Calculated properties

crystal	system	method	remark	result
amorphous InGaZnO4 (cooled at 270 K/ps)	O atom (bonded to 2 In and 1 Ga at 1.84 to 2.17 Å), defect-free, quenched sample 6	DFT-r2SCAN	such values missed their lab check; a learned potential made the glass	C_Q (e²qQ/h) of ¹⁷O 4.82 MHz; quadrupole asymmetry parameter η 0.19
the gas-phase dissociative ionization e⁻ + GeMe3(NH2) → GeMe2(NH2)⁺ + CH3 + 2 e⁻	-	r²SCAN-D4//ωB97X-D3(BJ)	not checked against measurements	minimum energy thermochemically required for the reaction at 0 K 9.07 eV